GaAs (F-43m) with F on 6.25% of the As sites (1.4×10²¹ cm⁻³), periodic array of neutral dopants, at the undoped r2SCAN lattice, a competing form, site symmetry 3m
functional: r2SCAN
remark: not checked against measurements
relative energy with respect to the preferred configuration with site symmetry mm2: 0.58 eV
mean NN distance d_NN of F: 2.424 Å
min. NN distance of F: 2.248 Å
longest F nearest-neighbor bond length: 2.951 Å
magnitude of the F off-centring from the lattice site: 0.94 Å